DFT results

Na4NiPdCr2F14 (space group C2/m) was studied in GGA-PBEsol, where its average bond length from Ni to its 6 closest atoms equals 1.960 Å and its average bond length from Pd to its 6 closest atoms equals 2.148 Å. The neutral V_Nb defect (next to 2 Ge and 8 Si) in Ge₃Nb₂Si₅W₂ (space group Pmm2, orthorhombic) (24-atom cell, chemical potentials of the pure elements) was studied in GGA-PBEsol, where its formation energy E_f equals 3.94 eV. The Ti_Ta defect (site 1 of 2) in RhTa (space group Pmma, orthorhombic) (substituted fraction x = 1/12) was studied in SOGGA, where its electronic DOS in a window of about ±0.4 eV centered on the Fermi energy equals 0.858 states/eV per atom. Within PBEsol+SOC, the (10-10) surface of GdPdAl (space group P-62m) (6.2 Å film) is found to have a computed E_g of 0.00 eV. Within GGA-PBEsol, S substituting for B in AlB2-type ZrB2 (space group P6/mmm) (1 in 16) is found to have an electronic DOS in a window of about ±0.4 eV centered on the Fermi energy of 0.247 states/eV per atom. A 2D sheet of PS₃Sn (space group R-3, rhombohedral) (1-layer-thick film) was studied in r²SCAN+rVV10, where its orientationally averaged effective hole mass (harmonic average) equals 0.475 m0. Within HSEsol, the Co₂IrRh(100) surface (space group I-4m2, tetragonal) (d_slab = 7.2 Å) (remark: doubtful: it includes the strain energy of another functional's geometry) is found to have a surface energy σ of 2.20 J m-2. The Cd_Mg defect (next to 4 Ir and 10 Mg) in AgIr₂Mg₆ (space group P-3m1, trigonal) (substituted fraction x = 1/24) was studied in rev-vdW-DF2, where its electronic DOS in a window of about ±0.4 eV centered on the Fermi energy equals 0.382 states/eV per atom. V6CrGa (space group Pm-3) was studied in AM05 (remark: doubtful: it includes the strain energy of another functional's geometry), where its enthalpy of formation equals -0.13 eV atom⁻¹. Within r²SCAN, the Bi_Cd defect in CdS₄Yb₂ (space group I4₁/amd, tetragonal) (substituted fraction x = 1/4) (remark: doubtful) is found to have a unit-cell parameter c of 11.19 Å and a doped-site bond distance d_avg, averaged over the 4 nearest neighbours of 2.636 Å. Within HSE, the Be_Ga defect (site 7 of 7) in As₃Ga₇P₂Sb₂ (space group P1, triclinic) (substituted fraction x = 1/14) (remark: doubtful: it includes the strain energy of another functional's geometry) is found to have an energy of substitution of 0.70 eV. Within PET-MAD-S 1.6 (machine-learned potential), the AsFrK₂(110) surface (space group Fm-3m, cubic) (d_slab = 5.9 Å) is found to have a surface energy σ of 0.09 J m-2.